Compound, Case, Theory, Remark, Result
amorphous In-Ga-Zn oxide (In:Ga:Zn = 2:1:1), "In atom (bonded to 4 O and 1 H; to 6 O without the defect; 1.85 Å from the defect) at an O vacancy holding one H (charge -1; as H on metal; the missing O was bonded to 3 In and 1 Zn; nearest metals Zn at 1.7 Å, In at 1.9 Å, In at 2.0 Å, In at 2.4 Å and Ga at 3.7 Å)", LAK on r²SCAN geometries, "such values missed their lab check, which had only other elements; a learned potential made the glass; it may ionize in a larger cell; metals trap two of the electrons, and in HSE06 such forms are almost never as stable as charge +1", ¹¹⁵In NQCC (C_Q) -105 MHz
amorphous In-Ga oxide (In:Ga = 3:1), "In atom (with a share of the trapped electrons; neighbours O at 2.10, 2.25, 2.26 and 2.44 Å; nearest metal In at 3.04 Å; 1.68 Å from the defect) at an O vacancy (charge 0; the missing O was bonded to 4 In; nearest metals In at 1.7 Å, In at 2.3 Å, In at 2.6 Å, In at 2.7 Å and Ga at 2.9 Å)", LAK on r²SCAN geometries, "such values missed their lab check, which had only other elements; a learned potential made the glass; it may ionize in a larger cell; the sign means little, as η is near 1", ¹¹⁵In NQCC (C_Q) 222 MHz; electric field gradient asymmetry parameter 0.78
amorphous oxide with a metal composition of In:Ga:Zn = 3:1:1, "In atom (bonded to 5 O at 2.02 to 2.26 Å), quenched, defect-free, sample ID 5", r²SCAN with semicore states, "such values missed their lab check, which had only other elements; a learned potential made the glass", ¹¹⁵In NQCC (C_Q) -249 MHz
In2O3 in the amorphous state, "In atom (bonded to 5 O; to 6 O without the defect; 2.55 Å from the defect) at an O vacancy holding one H (charge +1; as H on metal; the missing O was bonded to 4 In; nearest metals In at 2.2 Å, In at 2.3 Å, In at 2.3 Å, In at 2.6 Å and In at 3.9 Å)", r²SCAN, "such values missed their lab check, which had only other elements; a learned potential made the glass", ¹¹⁵In NQCC (C_Q) -279 MHz; electric field gradient asymmetry parameter 0.83
amorphous In-Ga-Zn oxide (In:Ga:Zn = 1:2:1), "In atom (bonded to 4 O; to 5 O without the defect; 2.87 Å from the defect) at an O vacancy (charge 0; the missing O was bonded to 1 In, 1 Ga and 1 Zn; nearest metals Ga at 1.7 Å, Zn at 1.7 Å, In at 2.9 Å, Ga at 3.1 Å and Ga at 3.2 Å)", HSE06 on r²SCAN geometries, "such values missed their lab check, which had only other elements; a learned potential made the glass; includes a lasting rearrangement of the glass; the sign means little, as η is near 1", ¹¹⁵In NQCC (C_Q) 189 MHz
a-InGaO (In:Ga = 2:1), "In atom (neighbours O at 2.06, 2.11, 2.17, 2.18, 2.36 and 2.39 Å; nearest metal Ga at 3.16 Å; 2.43 Å from the defect) at interstitial H (charge +1; as a hydroxyl; nearest metals In at 2.4 Å, In at 2.4 Å, In at 3.0 Å, Ga at 3.1 Å and Ga at 3.1 Å)", r²SCAN, "such values missed their lab check, which had only other elements; a learned potential made the glass; the sign means little, as η is near 1", ¹¹⁵In NQCC (C_Q) 292 MHz; electric field gradient asymmetry parameter 1
a-InZnO (In:Zn = 1:1), "In atom (bonded to 5 O at 2.06 to 2.24 Å), quenched, defect-free, sample ID 7", LAK on r²SCAN geometries, "such values missed their lab check, which had only other elements; a learned potential made the glass", ¹¹⁵In NQCC (C_Q) 231 MHz
amorphous oxide with a metal composition of In:Ga:Zn = 10:1:1, "In atom (bonded to 5 O; 3.59 Å from the defect) at an O vacancy (charge +2; the missing O was bonded to 2 In and 1 Ga; nearest metals Ga at 1.3 Å, In at 2.4 Å, In at 2.5 Å, Zn at 2.9 Å and In at 3.3 Å)", HSE06 on r²SCAN geometries, "such values missed their lab check, which had only other elements; a learned potential made the glass; includes a lasting rearrangement of the glass", ¹¹⁵In NQCC (C_Q) 207 MHz
a-InGaO (In:Ga = 1:2), "In atom (bonded to 5 O at 2.05 to 2.29 Å), quenched, defect-free, sample ID 8", LAK on r²SCAN geometries, "such values missed their lab check, which had only other elements; a learned potential made the glass", ¹¹⁵In NQCC (C_Q) -95 MHz
a-InZnO (In:Zn = 2:1), "In atom (bonded to 6 O; 3.16 Å from the defect) at interstitial H (charge -1; as H on metal; nearest metals In at 1.8 Å, In at 1.9 Å, Zn at 2.6 Å, In at 3.2 Å and Zn at 3.5 Å)", HSE06 on r²SCAN geometries, "such values missed their lab check, which had only other elements; a learned potential made the glass; usually not the lowest form at this charge", ¹¹⁵In NQCC (C_Q) 221 MHz
amorphous oxide with a metal composition of In:Ga:Zn = 3:2:1, "In atom (bonded to 5 O; to 6 O without the defect; 3.60 Å from the defect) at interstitial H (charge -1; as a hydroxyl; nearest metals Ga at 2.4 Å, Ga at 2.5 Å, In at 2.6 Å, In at 2.9 Å and Ga at 3.3 Å)", HSE06 on r²SCAN geometries, "such values missed their lab check, which had only other elements; a learned potential made the glass; metals trap two of the electrons, and in HSE06 such forms are almost never as stable as charge +1", ¹¹⁵In NQCC (C_Q) -175 MHz
amorphous In-Ga-Zn oxide (In:Ga:Zn = 2:1:3), "In atom (bonded to 6 O; 2.60 Å from the defect) at interstitial H (charge -1; as a hydroxyl; nearest metals Zn at 2.4 Å, Ga at 2.4 Å, In at 2.6 Å, In at 2.8 Å and Zn at 3.0 Å)", LAK on r²SCAN geometries, "such values missed their lab check, which had only other elements; a learned potential made the glass; metals trap two of the electrons, and in HSE06 such forms are almost never as stable as charge +1", ¹¹⁵In NQCC (C_Q) -165 MHz
InGaZnO4 in the amorphous state, "In atom (bonded to 5 O; 3.80 Å from the defect) at interstitial H (charge +1; as a hydroxyl; nearest metals Ga at 2.5 Å, Ga at 2.5 Å, In at 2.8 Å, In at 2.8 Å and Ga at 3.2 Å)", HSE06 on r²SCAN geometries, "such values missed their lab check, which had only other elements; a learned potential made the glass; includes a lasting rearrangement of the glass; the sign means little, as η is near 1", ¹¹⁵In NQCC (C_Q) -139 MHz
amorphous In-Ga-Zn oxide (In:Ga:Zn = 3:1:2), "In atom (bonded to 5 O; 3.03 Å from the defect) at an O vacancy (charge +2; the missing O was bonded to 3 In; nearest metals In at 2.5 Å, In at 2.6 Å, In at 3.0 Å, Zn at 3.2 Å and Zn at 3.4 Å)", LAK on r²SCAN geometries, "such values missed their lab check, which had only other elements; a learned potential made the glass", ¹¹⁵In NQCC (C_Q) 436 MHz
amorphous oxide with a metal composition of In:Ga:Zn = 2:3:1, "In atom (bonded to 6 O; 3.70 Å from the defect) at an O vacancy holding two H (charge +2; as one H on metal and a hydroxyl; the missing O was bonded to 1 In and 2 Ga; nearest metals Ga at 1.9 Å, In at 2.1 Å, Ga at 2.5 Å, In at 3.1 Å and Ga at 3.5 Å)", HSE06 on r²SCAN geometries, "such values missed their lab check, which had only other elements; a learned potential made the glass", ¹¹⁵In NQCC (C_Q) 253 MHz
a-InGaO (In:Ga = 1:1), "In atom (bonded to 6 O; to 5 O without the defect; 3.09 Å from the defect) at interstitial H (charge -1; as H on metal; nearest metals Ga at 1.7 Å, In at 1.8 Å, Ga at 2.7 Å, In at 3.1 Å and Ga at 3.3 Å)", LAK on r²SCAN geometries, "such values missed their lab check, which had only other elements; a learned potential made the glass; usually not the lowest form at this charge; includes a lasting rearrangement of the glass", ¹¹⁵In NQCC (C_Q) -138 MHz